{"compound": "trigonal AgCrTe2(11-20) slab", "space_group": "P-3m1", "system": "6.3 Å thick layer", "method": "GGA-PBEsol", "average nearest-neighbor distance [Å]": 2.681, "distance between the top and bottom atomic planes of the slab [Å]": 4.306, "shortest interatomic distance d_min [Å]": 2.619}
{"compound": "SnSiO4", "space_group": "P-421m", "system": "(100) surface, 6.7 Å film", "method": "GGA-PBEsol", "average nearest-neighbor distance [Å]": 1.790, "distance between the top and bottom atomic planes of the slab [Å]": 6.514, "shortest interatomic distance d_min [Å]": 1.686}